A15-type V3Ge, W replacing vanadium (W_V), 1 out of 24
functional: TM
electronic DOS in a window of about ±0.4 eV centered on the Fermi energy: 1.203 states/eV per atom

tetragonal Hf2MnRh (P4/mmm)
functional: r²SCAN+rVV10
electronic DOS in a window of about ±0.4 eV centered on the Fermi energy: 0.340 states/eV per atom

HfTaC2 (R-3m), neutral Ta vacancy, 28-atom cell
functional: rSCAN
electronic DOS in a window of about ±0.4 eV centered on the Fermi energy: 0.203 states/eV per atom

trigonal Co2Al2Si (P-3m1), Pb replacing Al (PbAl), 1 out of 12
functional: DFT-r2SCAN
electronic DOS in a window of about ±0.4 eV centered on the Fermi energy: 0.556 states/eV per atom

tetragonal HfPt6Ag (P4/mmm), neutral Ag on the Hf site (AgHf), cell size N_atoms = 32
functional: DFT-r2SCAN
electronic DOS in a window of about ±0.4 eV centered on the Fermi energy: 0.797 states/eV per atom

Pd2AuCu4 (Cmcm)
functional: DFT (LDA)
electronic DOS in a window of about ±0.4 eV centered on the Fermi energy: 0.323 states/eV per atom

IrAl3 (P63/mmc), Hg substituting for Al (3-fold site), 1.85% Hg
functional: DFT-HSE06
electronic DOS in a window of about ±0.4 eV centered on the Fermi energy: 0.156 states/eV per atom

orthorhombic HfZr3Bi4 (Pmmn), As replacing Bi (AsBi) (site 1 of 3), 1 out of 16
functional: DFT-PBEsol
electronic DOS in a window of about ±0.4 eV centered on the Fermi energy: 0.586 states/eV per atom

SnSi6CGe6 (Cm), As substituting for Ge (site 6 of 6), 1 in 18
functional: DFT-HSE06
electronic DOS in a window of about ±0.4 eV centered on the Fermi energy: 0.045 states/eV per atom

monoclinic Zr2C (C2/m)
functional: DFT-r2SCAN
electronic DOS in a window of about ±0.4 eV centered on the Fermi energy: 0.552 states/eV per atom

orthorhombic NbPd2 (Immm), Cd replacing Pd (CdPd), 1 out of 18
functional: DFT-HSE06
electronic DOS in a window of about ±0.4 eV centered on the Fermi energy: 0.464 states/eV per atom

triclinic HfSnSe4 (P-1)
functional: r²SCAN+D3(BJ)
electronic DOS in a window of about ±0.4 eV centered on the Fermi energy: 0.234 states/eV per atom
isotropic shear modulus μ (Hill approximation): 16.97 GPa
E_Hill: 43.17 GPa
Poisson's ratio (Hill): 0.272

Ag7Cu2 (C2/m), neutral Ag interstitial, 36-atom cell
functional: r²SCAN+SOC
electronic DOS in a window of about ±0.4 eV centered on the Fermi energy: 0.243 states/eV per atom

orthorhombic Lu5Sn3O (Fmmm), P replacing O (PO), 1 out of 4
functional: rev-vdW-DF2
electronic DOS in a window of about ±0.4 eV centered on the Fermi energy: 0.611 states/eV per atom

Pd3Au4Bi (I4/mmm), Ag substituting for Pd (next to 8 Au and 4 Pd), 1 in 15
functional: optB88-vdW
electronic DOS in a window of about ±0.4 eV centered on the Fermi energy: 0.437 states/eV per atom

tetragonal CaZn2GaAl (I-4m2), Cd replacing Zn (CdZn), 1 out of 10
functional: DFT-PBEsol
electronic DOS in a window of about ±0.4 eV centered on the Fermi energy: 0.345 states/eV per atom